Ga-Zn-O in the amorphous phase (Ga:Zn at. ratio 1:2), metal with a share of the trapped electrons at interstitial H (charge -1; with two electrons trapped on metals) | DFT (r2SCAN) (remark: such values missed their lab check; a learned potential made the glass; some sites may ionize in a larger cell; some sites aren't minima in HSE06; most sites include a lasting rearrangement of the glass; most sites are probably less stable than at charge +1) | average absolute value of e²qQ/h (C_Q) for ⁷¹Ga at 18 such sites occupied by gallium: 21.3 MHz | absolute ⁷¹Ga C_Q (lowest of 18 sites where that metal is Ga): 12.2 MHz | absolute ⁷¹Ga C_Q (highest of 18 sites where that metal is Ga): 31.1 MHz | 1σ scatter in the magnitude of C_Q(⁷¹Ga) over 18 sites occupied by Ga: 4.9 MHz
amorphous In-Ga-Zn oxide (In:Ga:Zn = 1:1:2), nearest metal to an H on metal at an O vacancy holding one H (charge -1; with two electrons trapped on metals) | DFT (r2SCAN) (remark: such values missed their lab check; a learned potential made the glass; most sites may ionize in a larger cell; some sites include a lasting rearrangement of the glass; most sites are probably less stable than at charge +1) | average absolute value of e²qQ/h (C_Q) for ⁷¹Ga at 10 such sites occupied by gallium: 15.6 MHz | absolute ⁷¹Ga C_Q (lowest of 10 sites where that metal is Ga): 3.8 MHz | absolute ⁷¹Ga C_Q (highest of 10 sites where that metal is Ga): 29.2 MHz | 1σ scatter in the magnitude of C_Q(⁷¹Ga) over 10 sites occupied by Ga: 7.2 MHz